Calculated properties

Calculations on an In atom (bonded to 5 O; 2.43 Å from the defect) at an O vacancy (charge +2; the missing O was bonded to 3 In and 1 Zn; nearest metals Zn at 2.1 Å, In at 2.4 Å, In at 2.5 Å, In at 3.0 Å and Zn at 3.7 Å) in amorphous oxide of In and Zn in the atomic ratio 2:1 with r²SCAN (remark: not checked against measurements; a learned potential made the glass; includes a lasting rearrangement of the glass; without the cell's charged background, about 0.2 eV higher per unit of positive charge; with the core hole its sign may differ) yield a ΔE_B(In 1s, initial state) with respect to the pristine-film In average of 0.23 eV and an In 1s binding energy shift without final-state effects, relative to the same atom in the absence of the defect of -0.22 eV.